Calculated properties

Within GGA-PBEsol, orthorhombic Nb2F (Fmmm, no. 69) is found to have a bulk modulus of 156 GPa.
monoclinic LiBiI4 (C2/m, no. 12) was studied in PBE+D3(BJ), where its bulk modulus equals 15 GPa.
Within PET-OMat-S (machine-learned potential), zinc-blende SiGe (F-43m, no. 216) is found to have a bulk modulus of 72 GPa.
IrPtAu2 (P-6m2) was studied in MACE-MPA-0 (machine-learned potential), where its bulk modulus equals 194 GPa.